Computed values

[DFT (r2SCAN)] Sc,V-codoped polar orthorhombic HfO2 (Pca2₁) with 9.38% Sc and 9.38% V on the cation sites, stress-free, one quasi-random Hf26Sc3V3O64 cell, single domain, axis 1 the long one and 3 along the polarization as counted from fluorite (remark: not checked against measurements; functionals disagree widely): piezoelectric tensor element e33 = -0.87 C m⁻²